Calculated properties

Crystal & Symmetry & Method & Remark & Formation energy [eV/atom] & experiment \\
\hline
ScZnAlO$_4$ & Imma & PBEsol & - & -2.79 & - \\
Pt$_4$Pb & I4/m & PET-MAD-S 1.6 (machine-learned potential) & - & -0.04 & - \\
Y$_3$Tl$_3$ZrTe$_8$ & R$\bar{3}$m & r2SCAN+SOC & doubtful: it includes the strain energy of another functional's geometry & -1.18 & - \\
defect chalcopyrite zinc gallium telluride & - & PBEsol & - & -0.33 & - \\
Sr$_4$SeTe$_3$ & Cmmm & PET-OMat-S (machine-learned potential) & - & -1.81 & - \\
CsTlSnF6 & P312 & PBEsol & - & -2.49 & - \\
CdZn$_3$Te$_2$S$_2$ & Amm2 & rev-vdW-DF2 & - & -0.55 & - \\
Hf$_3$S$_2$SeTe$_3$ & R3 & optB88-vdW & doubtful: it includes the strain energy of another functional's geometry & -1.27 & - \\
Hf$_3$TiCN$_3$ & Immm & rev-vdW-DF2 & doubtful: it includes the strain energy of another functional's geometry & -1.81 & - \\
CuAuSn & I4/mmm & LAK & doubtful: it includes the strain energy of another functional's geometry & 0.04 & - \\
SrAs$_2$Se$_2$S$_2$ & P1 & PET-OMAD-S (machine-learned potential) & - & -0.65 & - \\
TiV$_5$Al$_2$C$_4$ & P3m1 & r2SCAN+rVV10 & - & -0.69 & - \\
SnO$_2$ (tin(IV) oxide) & P6$_3$22 & HSE06 & - & -1.29 & SnO2 (rutile, P42/mnm): formation enthalpy = -138.8 kcal/mol, or -2.006 eV/atom \\
Ga7As6Bi & I-4m2 & r2SCAN & - & -0.36 & - \\
La$_2$Fe$_2$Si$_2$C & C2/m & r2SCAN+rVV10 & - & -0.52 & - \\
Zr2TiPdSi4 & Pm & r2SCAN & - & -0.66 & - \\
CaCu4Tl & F-43m & HSE06 & - & -0.12 & - \\
TaMoRhPt & Pmmm & PBEsol & - & -0.49 & - \\
Hf3LiAl2 & P4/mmm & PBEsol & - & -0.11 & - \\
MgIn$_2$Se$_2$Te$_2$ & P1 & r2SCAN+D4 & - & -0.77 & - \\
Na$_3$Ta$_2$NbO$_9$ & Cmmm & PBEsol & - & -2.63 & - \\
SrLiSF & P4/nmm & RPA@r2SCAN & - & -2.81 & - \\
CoIn$_4$ & Pm$\bar{3}$m & SCAN & doubtful: it includes the strain energy of another functional's geometry & 0.06 & - \\
Zn$_3$SSe$_2$ & I$\bar{4}$m2 & r2SCAN & - & -0.89 & - \\